DFT results

fluorite-type NbH2 (space group Fm-3m), r2SCAN-relaxed structure by LAK => areal ballistic conductance for transport normal to the (001) plane 0.958 ×10¹⁵ S/m², areal ballistic conductance for transport normal to the (110) plane 0.922 ×10¹⁵ S/m², areal ballistic conductance for transport normal to the (111) plane 0.912 ×10¹⁵ S/m²
wurtzite Al0.67Sc0.33N doped with Ge (18.8% of cation sites), charge-compensated by cation vacancies (6.25% of cation sites), σ = 0, Al20Sc16Ge9N48 SQS (one configuration), lowest path found for P reversal of 48 f.u., no constraint on the path by r2SCAN+rVV10 => transition-state cell volume normalized per cation site 23.39 Å3, axial ratio c/a of the saddle-point configuration 1.483, computed energy gap (at the transition state) 2.70 eV
amorphous phase of In-Ga-Zn-O with 3:1:2 cation stoichiometry, In atom (neighbours O at 2.07, 2.10, 2.11, 2.21 and 2.41 Å; nearest metal Zn at 3.01 Å; 2.28 Å from the defect) at an O vacancy (charge +1; the missing O was bonded to 4 In; nearest metals In at 1.9 Å, In at 2.2 Å, In at 2.3 Å, In at 2.4 Å and Ga at 3.4 Å) by r2SCAN meta-GGA (remark: a learned potential made the glass; it may ionize in a larger cell) => s-channel spin population in the atom's projector augmented-wave sphere 0.004 electrons, p-orbital spin population in the atom's PAW sphere 0.002 electrons, atomic d spin population ρ_d within the PAW radius 0.003 electrons
the gas-phase dissociation ZrClBr⁻ → ZrCl⁻ + Br by ωB97M-V//ωB97X-D3(BJ) (remark: not checked against measurements; a ground state's spin is unsure) => dissociation energy at 0 K 5.09 eV